Calculated properties

compound, space group, case, method, remark, result, expt.
orthorhombic CdMgTe2, #26, "Tb_Cd center, Δμ at the growth limit of lowest defect ΔHf", r²SCAN+rVV10 with HSE06 band edges, -, formation energy with the Fermi level at midgap 0.96 eV, -
zinc-blende GaSb, #216, nearest-neighbor Ga_Sb–Ga_Sb pair, DFT (r2SCAN), -, E(2−/3−) - E_VBM 0.44 eV, -
fluorite-type Sn2Pt, #225, Te at infinite dilution, DFT (r2SCAN), it replaces Sn; with a chemical potential of -0.07 eV for the replaced atom, E_sol relative to the pure solute element 0.93 eV, -
monoclinic ZrO2, -, nearest-neighbor Ge_Zr–Sc_Zr pair, PBE0, the host may rearrange around Ge_Zr–Sc_Zr(+1), E(+/0) - E_VBM 0.82 eV, -
C, Fd-3m, Si on C's site next to Si on C's site, hybrid DFT (HSE06), -, net spin moment at charge +1 1 Bohr magnetons; net spin moment at charge 0 0 Bohr magnetons; net spin moment at charge -2 0 Bohr magnetons, -
rhombohedral MgBa2C6O6N6, #148, "Co_Mg center, in equilibrium with the competing phases the host would decompose into", r²SCAN with HSE06 band edges, -, formation energy with the Fermi level at midgap 0.94 eV, -
BaGe2P2, P42mc, self-trapped hole, DFT (r2SCAN), no self-trapped carrier was found, EST 0.00 eV, -
(101)-oriented tetragonal Sn4RuMg surface, #140, a half-occupied layer of Mg termination above Sn, DFT (r2SCAN), -, γ_surf 0.87 J/m², -
4H-SiC, P63mc, Mg on Si's site next to a vacancy of Si, hybrid DFT (HSE06), Mg_Si–v_Si(0) can rearrange into a lower defect; Mg_Si–v_Si can rearrange into a lower defect, E(+/0) - E_VBM 0.33 eV; E_CBM - E(+/0) 2.81 eV, -
VF4, Pmna, -, r²SCAN+U+rVV10, -, formation enthalpy -2.97 eV per atom, VF4 (P21/c): formation enthalpy = -1404 kJ/mol (298 K)
trigonal Mg2BaSb2, #164, O_Sb center, r²SCAN+rVV10 with HSE06 band edges, -, emission linewidth at 300 K for hole capture by the 0 charge state 0.31 eV, -
(100)-oriented orthorhombic CuGd2O4 surface, #64, a half-occupied layer of CuO2 termination above Gd, DFT (r2SCAN), -, calculated Eg(surface) 0.52 eV, -